cubic perovskite cesium manganese trifluoride (keeping the CsCdF3 lattice) was studied in PBE+U, where its ν (Hill average) equals 0.249, its longitudinal wave speed cL in a polycrystal equals 3.766 km s⁻¹, its isotropic aggregate VS equals 2.178 km s⁻¹ and its Debye temperature ΘD from the average sound velocity equals 269.8 K. Within DFT (PBEsol), monoclinic NiSbSe4 in P2/m, No. 10 is found to have a cell volume per atom of 21 A^3/atom. Zn5SSe3Te in Imm2 was studied in Stillinger-Weber (force field), where its polycrystalline shear modulus in the Voigt-Reuss-Hill approximation equals 31.51 GPa, its VRH Young's modulus equals 83.20 GPa, its ν (Hill average) equals 0.320, its longitudinal wave speed cL in a polycrystal equals 4.821 km s⁻¹, its isotropic aggregate VS equals 2.480 km s⁻¹ and its Debye temperature ΘD from the average sound velocity equals 288.9 K. trigonal Cd3Hg3S3Se2Te in P31m, No. 157 was studied in AM05, where its cell volume per atom equals 27 A^3/atom.